We ran r²SCAN+U on Ni3(OH)2F4 [#31] and found that its energy of formation is -1.82 eV/atom.
When ErWB2 [#62] is calculated with DFT-PBE, the energy of formation is -0.45 eV/atom.
When FeCo2Ge2 [#187] is calculated with DFT-r2SCAN, the energy of formation is 0.07 eV/atom.
We ran DFT-r2SCAN on Cs2AcSe2 [#166] and found that its energy of formation is -1.66 eV/atom.
When Ra2YNbO6 [#225] is calculated with DFT-r2SCAN, the energy of formation is -3.33 eV/atom.
When TaMnBe [#38] is calculated with DFT-r2SCAN, the energy of formation is -0.13 eV/atom.
When NaAcSiSe4 [P21] is calculated with r²SCAN+rVV10, the energy of formation is -1.42 eV/atom.
When Ti3B4C [#166] is calculated with DFT-PBE, the energy of formation is -1.00 eV/atom.
We ran DFT-r2SCAN on Nb5Al4C8 [#166] and found that its energy of formation is -0.42 eV/atom.
When LuTaO4 [#125] is calculated with DFT-PBE, the energy of formation is -2.97 eV/atom.
When Gd2CdSe4 [#122] is calculated with DFT-r2SCAN, the energy of formation is -1.71 eV/atom.
We ran r²SCAN+rVV10 on TlMn3O6 [#12] and found that its energy of formation is -1.88 eV/atom.